Crystal  Symmetry  experiment  Theory  Calculated bandgap energy [eV]
triclinic PbAuF<sub>4</sub>  P-1, no. 2  -  hybrid DFT (HSE06)  2.51
monoclinic NaClF<sub>6</sub>  C2/m, no. 12  -  r2SCAN+rVV10  3.21
orthorhombic IrSbS  Pbca, no. 61  -  hybrid DFT (HSE06)  2.09
monoclinic HfSe<sub>3</sub>  P2<sub>1</sub>/m, no. 11  optical gap = 1.02 eV (ZrSe3 type, diffuse reflectance spectroscopy)  GW (G0W0@r2SCAN)  1.21